Calculations on La$_3$In$_2$Ga (P$\bar{3}$m1, no. 164) with HSE06 yield a V/N of 30 Å3/atom. With PET-OMat-S+D3(BJ) (machine-learned potential), we obtain for InGa5Sb6 (P3m1) a V/N of 30 Å3/atom.